r²SCAN run on tetragonal Sr₂Pt₇AlAs₃ (I4̄m2) finished: Pt–As nearest-neighbor distance = 2.44 Å, Pt–Al nearest-neighbor distance = 2.74 Å, closest Pt–Pt contact distance = 2.74 Å, Sr–Pt nearest-neighbor distance = 3.15 Å
r²SCAN run on tetragonal MgCo₃Al₂ (P4/mmm) finished: Co–Al nearest-neighbor distance = 2.42 Å, Mg–Co nearest-neighbor distance = 2.60 Å
r²SCAN run on AmGeO (R-3m) finished: Am–O nearest-neighbor distance = 2.34 Å, closest Ge–Ge contact distance = 2.46 Å
r2SCAN+U run on monoclinic Sr₂ZrMoO₆ (P2₁/c) finished: Mo–O nearest-neighbor distance = 2.01 Å, Zr–O nearest-neighbor distance = 2.06 Å, Sr–O nearest-neighbor distance = 2.55 Å
r2SCAN+U run on Ti3TaO8 (P1) finished: Ti–O nearest-neighbor distance = 1.87 Å, Ta–O nearest-neighbor distance = 1.90 Å
r2SCAN+U run on monoclinic Na₃Ni₂PdO₆ (C2/m) finished: Ni–O nearest-neighbor distance = 2.00 Å, Pd–O nearest-neighbor distance = 2.02 Å, Na–O nearest-neighbor distance = 2.32 Å
r²SCAN run on monoclinic Y₃Co (C2/m) finished: Y–Co nearest-neighbor distance = 2.82 Å
r²SCAN run on Ni5CuZn2 (Pbam) finished: closest Ni–Ni contact distance = 2.47 Å, Ni–Zn nearest-neighbor distance = 2.48 Å, Ni–Cu nearest-neighbor distance = 2.50 Å
r²SCAN run on orthorhombic BaAuAl₃ (Cmcm) finished: Au–Al nearest-neighbor distance = 2.66 Å, Ba–Al nearest-neighbor distance = 3.39 Å
r²SCAN run on Ag3SBr (Cmcm) finished: Ag–S nearest-neighbor distance = 2.48 Å, Ag–Br nearest-neighbor distance = 2.84 Å
r²SCAN run on tetragonal Mg₃Pt₁₂Sb (P4/mmm) finished: Mg–Pt nearest-neighbor distance = 2.76 Å, closest Pt–Pt contact distance = 2.77 Å, Pt–Sb nearest-neighbor distance = 2.79 Å
r²SCAN run on tetragonal NiIr₃ (I4/mmm) finished: Ni–Ir nearest-neighbor distance = 2.65 Å, closest Ir–Ir contact distance = 2.66 Å